Calculated properties

optB88-vdW predicts that AgAuRb₂Se₂ (C2/m, #12) has a mean atomic volume of 36 Å³ per atom.

GFN1-xTB (tight binding) gives luzonite-type Ga₃InP₄ (remark: without LO-TO splitting) a highest-frequency Γ mode without LO–TO splitting of 338 cm⁻¹.

MACE-MPA-0 (machine-learned potential) gives Al₃GaP₃Sb (P3m1, #156) an isotropic shear modulus μ (Hill approximation) of 35.68 GPa, a modulus of elasticity (Hill average) of 92.74 GPa, an elastic constant C11 of 121.0 GPa, an elastic constant C12 of 55.83 GPa, an elastic constant C13 of 47.65 GPa and an elastic constant C33 of 151.5 GPa.

HSE gives C₄Ti₃Zr (Pmmm, #47) a N(E) within ~0.2 eV of EF of 0.086 states/eV per atom.

HSE gives P₂ReV (P-3m1, #164) a mean atomic volume of 13 Å³ per atom.

GGA-PBEsol predicts that AgAsO₄Zn (I-4, #82) (+1.5% (001) biaxial strain) (remark: doubtful: two programs disagree under PBEsol) has a calculated bandgap of 0.8 eV.

PET-OMat-S (machine-learned potential) predicts that Cu₄MgTl (F-43m, #216) has a heat of formation of 0.0 eV atom⁻¹.

r²SCAN gives HfO₈Si₂Zr (I-4, #82) a length of lattice vector a of 4.729 Å, a cell parameter along the c axis of 10.50 Å, a theoretical density of 6.420 g/cm^3, an average nearest-neighbor distance ⟨dNN⟩ of 1.731 Å, a shortest Zr–X distance (X in the first shell) of 2.146 Å and a longest Zr bond length in the first coordination shell of 2.271 Å.